{"formula": "missing O atom near the interface of amorphous HfO2 with amorphous SiO2", "case": "2.0 Å into the amorphous HfO2 from interface 1, total charge +1, reaction: H in the O vacancy → the vacancy + H on a nearby anion", "xc": "HSE06 + transition-state theory with a kT/h prefactor", "remark": "one path at one site in one model; not checked against measurements", "order of magnitude, log10(k/s⁻¹), of the forward rate with zero-point vibrational energy correction at 125 °C": -22.5, "order of magnitude, log10(k/s⁻¹), of the forward rate with zero-point vibrational energy correction at 400 °C": -7.8}
{"formula": "regular O atom near the a-HfO2/a-InGaZn4O7 interface", "case": "2.7 Å into the amorphous InGaZn4O7 from interface 1, total charge +1, reaction: O-H → H on another O, sought towards the channel's middle", "xc": "HISS + transition-state theory with a kT/h prefactor", "remark": "one path at one site in one model; not checked against measurements", "order of magnitude, log10(k/s⁻¹), of the forward rate with zero-point vibrational energy correction at 125 °C": 8.7, "order of magnitude, log10(k/s⁻¹), of the forward rate with zero-point vibrational energy correction at 400 °C": 10.6, "zero-point-corrected log10 of the reverse reaction rate in s⁻¹ at 125 °C": 9.3, "zero-point-corrected log10 of the reverse reaction rate in s⁻¹ at 400 °C": 11.0}